Q: What does r2SCAN give for Er2Au (space group Pnma)?
A: The V/N is 25.1 Å^3/atom.

Q: What does r2SCAN give for hexagonal magnesium iridium boride (MgIr3B) (space group P-62m, no. 189)?
A: The V/N is 13.4 Å^3/atom.

Task: estimate the r2SCAN result for trigonal titanium vanadium carbide (TiVC) (space group P3m1, no. 156).
Answer: V/N 11.9 Å^3/atom

Task: estimate the r2SCAN result for tetragonal Mo-Fe-Ni-Pt compound MoFeNiPt (space group I-4m2, no. 119).
Answer: V/N 13.2 Å^3/atom